Simulation summary

Formula; System; Method; Remark; s-orbital spin population in the atom's PAW sphere [electrons]; p-electron spin moment of the atom within its PAW sphere [electrons]; d spin density integrated over the atom's PAW sphere [electrons]
InGaZnO4 in the amorphous state; "Ga atom (neighbours O at 1.82, 1.86 and 1.90 Å; H at 1.60 Å; nearest metal In at 3.17 Å; 1.6 Å from the defect) at an O vacancy holding one H (charge 0; as H on metal; the missing O was bonded to 1 In, 1 Ga and 1 Zn; nearest metals Ga at 1.8 Å, In at 2.0 Å, Zn at 2.5 Å, Zn at 2.8 Å and Ga at 3.6 Å)"; HSE06 on r²SCAN geometries; "a learned potential made the glass; it may ionize in a larger cell; this form is never the stable one in HSE06"; -0.004; 0.004; 0.010